When Ru deposition on an Ru(101̄5) substrate by thermal ALD with sequential exposures to Ru(MeNC(Me)NMe)2(CO)₂ and H₂ (doses: 10 Pa for 2 s then 100 Pa for 10 s, with 5 s purges, Me-amd: N,N'-dimethylacetamidinate) is calculated with a mean-field microkinetic model on rev-vdW-DF2 (worse than guessing on published processes) (remark: this model missed its lab check; every site acts as a step edge in the model; the precursor already loosens a ligand as it lands; the model has no sink for the precursor's carbon, so any that stays limits growth; by-products leave only because the model's crowding weakens their binding; self-limited growth; not yet steady), the net Ru growth per cycle (100 °C) is 0.18 atoms/nm².